DFT results

compound, space group, system, theory, E_surf [J/m2]
EuPdCd, Pnma, "(001) surface, ending in Eu over Pd", r2SCAN meta-GGA, 0.96
Ir2LaSi(100) surface, Cmcm, "top layer Ir2LaSi, then Ir2LaSi", r2SCAN meta-GGA, 1.82
Mg2SSe(10-17) surface, R-3m, "top layer half a layer of S, then Mg", r2SCAN meta-GGA, 0.64
rammelsbergite (nickel diarsenide), -, "(101) surface plane, top layer As, then Ni", r2SCAN meta-GGA, 0.72